First-principles data

Crystal  Space group  Functional  Result
Ni3Sn2  R-3m  PBEsol  elastic constant C33 200.2 GPa; elastic constant C44 53.25 GPa; Poisson's ratio (Hill average) 0.305; longitudinal speed of sound in a polycrystal 4.834 km/s; transverse speed of sound in a polycrystal 2.559 km/s; elastic Debye temperature 344.1 K
Mg4GaSn  P4/mmm  PBEsol  elastic constant C33 74.31 GPa; elastic constant C44 28.42 GPa; Poisson's ratio (Hill average) 0.254; longitudinal speed of sound in a polycrystal 4.840 km/s; transverse speed of sound in a polycrystal 2.779 km/s; elastic Debye temperature 318.9 K
Ta2Mo  P4/nmm  PBEsol  elastic constant C33 314.4 GPa; elastic constant C44 80.17 GPa; Poisson's ratio (Hill average) 0.347; longitudinal speed of sound in a polycrystal 4.695 km/s; transverse speed of sound in a polycrystal 2.273 km/s; elastic Debye temperature 296.9 K
Ti6CoS2  P-62m  PBEsol  elastic constant C33 261.5 GPa; elastic constant C44 98.52 GPa; Poisson's ratio (Hill average) 0.266; longitudinal speed of sound in a polycrystal 7.233 km/s; transverse speed of sound in a polycrystal 4.084 km/s; elastic Debye temperature 561.5 K
La4Zn3Ga  R-3m  HSE06  elastic constant C33 94.13 GPa; elastic constant C44 23.93 GPa; Poisson's ratio (Hill average) 0.260; longitudinal speed of sound in a polycrystal 3.648 km/s; transverse speed of sound in a polycrystal 2.077 km/s; elastic Debye temperature 229.1 K
Zr3Co2PdAl3  P-62m  PBEsol  elastic constant C33 182.9 GPa; elastic constant C44 92.06 GPa; Poisson's ratio (Hill average) 0.316; longitudinal speed of sound in a polycrystal 5.971 km/s; transverse speed of sound in a polycrystal 3.096 km/s; elastic Debye temperature 409.5 K
YHBrI  P-3m1  rVV10  elastic constant C33 36.41 GPa; elastic constant C44 7.63 GPa; Poisson's ratio (Hill average) 0.262
Zr4PtCu  P4/mmm  PBEsol  elastic constant C33 156.2 GPa; elastic constant C44 70.52 GPa; Poisson's ratio (Hill average) 0.332; longitudinal speed of sound in a polycrystal 4.698 km/s; transverse speed of sound in a polycrystal 2.356 km/s; elastic Debye temperature 294.0 K
Ta3Nb4Co6  R-3m  r²SCAN  elastic constant C33 396.6 GPa; elastic constant C44 91.43 GPa; Poisson's ratio (Hill average) 0.291; longitudinal speed of sound in a polycrystal 5.789 km/s; transverse speed of sound in a polycrystal 3.145 km/s; elastic Debye temperature 432.7 K
Zr2Ir3In2  R-3m  HSE06  elastic constant C33 260.0 GPa; elastic constant C44 50.47 GPa; Poisson's ratio (Hill average) 0.334
Au2SnSb2  R-3m  PBEsol  elastic constant C33 96.02 GPa; elastic constant C44 43.92 GPa; Poisson's ratio (Hill average) 0.394; longitudinal speed of sound in a polycrystal 3.226 km/s; transverse speed of sound in a polycrystal 1.350 km/s; elastic Debye temperature 158.7 K
Zr6RuTe2  P-62m  HSE12s  elastic constant C33 194.6 GPa; elastic constant C44 82.55 GPa; Poisson's ratio (Hill average) 0.270; longitudinal speed of sound in a polycrystal 5.298 km/s; transverse speed of sound in a polycrystal 2.976 km/s; elastic Debye temperature 355.3 K
Li2TlCl3  P-4m2  HISS  elastic constant C33 38.44 GPa; elastic constant C44 11.75 GPa; Poisson's ratio (Hill average) 0.331; longitudinal speed of sound in a polycrystal 3.206 km/s; transverse speed of sound in a polycrystal 1.610 km/s; elastic Debye temperature 188.8 K
WVO4  P-421m  PBEsol  elastic constant C33 426.8 GPa; elastic constant C44 136.2 GPa; Poisson's ratio (Hill average) 0.305; longitudinal speed of sound in a polycrystal 7.448 km/s; transverse speed of sound in a polycrystal 3.943 km/s; elastic Debye temperature 603.5 K
La2Ru2SnSi  P4mm  PBEsol  elastic constant C33 99.88 GPa; elastic constant C44 15.49 GPa; Poisson's ratio (Hill average) 0.307; longitudinal speed of sound in a polycrystal 3.984 km/s; transverse speed of sound in a polycrystal 2.101 km/s; elastic Debye temperature 247.7 K
CaLaSe2  P4/mmm  HSE06  elastic constant C33 145.8 GPa; elastic constant C44 24.29 GPa; Poisson's ratio (Hill average) 0.259
HfTiCu3  P4/nmm  PBEsol  elastic constant C33 222.7 GPa; elastic constant C44 76.64 GPa; Poisson's ratio (Hill average) 0.334
Pd2Sn4Sb  R-3m  PBEsol  elastic constant C33 103.4 GPa; elastic constant C44 18.24 GPa; Poisson's ratio (Hill average) 0.396; longitudinal speed of sound in a polycrystal 3.600 km/s; transverse speed of sound in a polycrystal 1.496 km/s; elastic Debye temperature 175.5 K
PtAuGa2  P-3m1  HSE06  elastic constant C33 305.5 GPa; elastic constant C44 41.07 GPa; Poisson's ratio (Hill average) 0.427
MoNiAs  P-62m  PBEsol  elastic constant C33 324.9 GPa; elastic constant C44 99.25 GPa; Poisson's ratio (Hill average) 0.331; longitudinal speed of sound in a polycrystal 6.020 km/s; transverse speed of sound in a polycrystal 3.028 km/s; elastic Debye temperature 428.2 K
CaPd2Au4  I4/mmm  HSE06  elastic constant C33 189.6 GPa; elastic constant C44 24.04 GPa; Poisson's ratio (Hill average) 0.376; longitudinal speed of sound in a polycrystal 3.441 km/s; transverse speed of sound in a polycrystal 1.532 km/s; elastic Debye temperature 193.9 K
Pt2NiSi4  R-3m  PBEsol  elastic constant C33 366.6 GPa; elastic constant C44 57.71 GPa; Poisson's ratio (Hill average) 0.385; longitudinal speed of sound in a polycrystal 5.119 km/s; transverse speed of sound in a polycrystal 2.216 km/s; elastic Debye temperature 303.6 K
Ta5AlSi2  I4/mcm  PBEsol  elastic constant C33 376.0 GPa; elastic constant C44 139.5 GPa; Poisson's ratio (Hill average) 0.232
Sr3HfAl2O9  P-3m1  PBEsol  elastic constant C33 269.5 GPa; elastic constant C44 92.75 GPa; Poisson's ratio (Hill average) 0.265